Calculated properties

clean AlSb(110), neutral P atom on Sb's site, 1.61 nm² cell / rev-vdW-DF2//r2SCAN+rVV10 (remark: r2SCAN+rVV10 missed its lab check) / surface segregation energy from the 6th atomic layer, negative if favorable 0.24 eV / segregation energy from the sixth atomic layer to the second atomic layer, negative if favourable -0.06 eV / ΔE_seg from layer 6 to layer 3, negative when the atom prefers layer 3 0.07 eV / energy of the atom in the fourth layer relative to the sixth layer -0.01 eV
clean InSb (110), neutral Bi atom on Sb's site, 1.80 nm² cell / rev-vdW-DF2//r2SCAN+rVV10 (remark: r2SCAN+rVV10 missed its lab check) / surface segregation energy from the 6th atomic layer, negative if favorable -0.25 eV / segregation energy from the sixth atomic layer to the second atomic layer, negative if favourable -0.03 eV / ΔE_seg from layer 6 to layer 3, negative when the atom prefers layer 3 -0.03 eV / energy of the atom in the fourth layer relative to the sixth layer -0.01 eV
clean InAs (110), neutral Zn atom on In's site, 1.57 nm² cell / HSE06-D3(BJ)//r2SCAN+rVV10 (remark: r2SCAN+rVV10 missed its lab check; its electronic state is in doubt) / surface segregation energy from the 6th atomic layer, negative if favorable -0.26 eV / segregation energy from the sixth atomic layer to the second atomic layer, negative if favourable 0.09 eV / ΔE_seg from layer 6 to layer 3, negative when the atom prefers layer 3 -0.01 eV / energy of the atom in the fourth layer relative to the sixth layer -0.01 eV
clean InN (101̄0), neutral Y atom on In's site, 1.61 nm² cell / rev-vdW-DF2//r2SCAN+rVV10 (remark: r2SCAN+rVV10 missed its lab check) / surface segregation energy from the 6th atomic layer, negative if favorable -0.27 eV / segregation energy from the sixth atomic layer to the second atomic layer, negative if favourable -0.08 eV / ΔE_seg from layer 6 to layer 3, negative when the atom prefers layer 3 0.01 eV / energy of the atom in the fourth layer relative to the sixth layer 0.02 eV